Simulation summary

CuNi2TeO6 (space group #146) / r²SCAN+rVV10 (remark: doubtful: the cell's symmetry or starting geometry may have kept it from a lower structure) / spin polarisation near the Fermi level: -85.53 %
Nb2TiMoC4 (space group #119) / r²SCAN+rVV10 / density of states within about 0.4 eV of the Fermi level: 0.407 states/eV per atom
Co6Ga5Ge (space group #65) / r²SCAN (remark: doubtful; without LO-TO splitting) / highest zone-center phonon frequency: 269 cm-1
Sc8PdCu2 (space group #12), (110) surface plane, 13.4 Å thick layer / HSE / work function: 3.06 eV
ZrIrP (space group Pnma) / HSE / density of states within about 0.4 eV of the Fermi level: 0.156 states/eV per atom
Cs2SrSn2S4 (space group #12) / BLYP / mean electron effective mass: 0.44 m_e
Ti6PtSn2 (space group P-62m), neutral Sn vacancy, 27-atom cell / r²SCAN / density of states within about 0.4 eV of the Fermi level: 1.094 states/eV per atom
Ba2Ca2As2O (space group I4/mmm), Ge substituting for As, 1 in 10 / r²SCAN+D3(BJ)-ATM / net spin moment of the cell: 1 μB / largest spin moment on one atom: 0.431 μB
Hf6PtGe2 (space group #157), Au_Pt defect, 1/6 substitution / MACE-MPA-0 (machine-learned potential) / substitution energy: 1.64 eV
CaInB2O6 (space group R-3), Zn substituting for In, 1 in 4 / r²SCAN / density of states within about 0.4 eV of the Fermi level: 0.469 states/eV per atom
Hf2Ta3VC6 (space group #156), Sc_Hf defect (site 2 of 2), 1/8 substitution / HSE / density of states within about 0.4 eV of the Fermi level: 0.219 states/eV per atom
Hf2S3 (space group #148), neutral H_i defect, calculated in a cell of 30 atoms / r²SCAN+SOC / density of states within about 0.4 eV of the Fermi level: 0.339 states/eV per atom
CoRhF6 (space group R-3), (11-20) surface, 9.9 Å film / HISS (remark: doubtful: this k-mesh is coarse for a metal) / ionization energy: 10.04 eV
LiGeBiTe3 (space group #156), (11-20) surface plane, 6.4 Å thick layer / DFT-LDA / electron affinity: 4.39 eV
La4Ti3O12 (space group #148), Cd_La defect (6-fold site), 1/8 substitution / GGA-PBEsol (remark: doubtful: the moment doesn't fit the electron count, so bands are partly filled on this k-mesh) / net spin moment of the cell: 0.899 μB / largest spin moment on one atom: 0.054 μB
sinoite (Si2N2O), Cu_Si defect, 1/16 substitution / HSE / lattice constant a: 8.965 Å / lattice constant b: 5.514 Å / lattice constant c: 4.873 Å / mean distance from the doped site to its 4 nearest neighbours: 1.859 Å / change in volume per atom: 1.300 %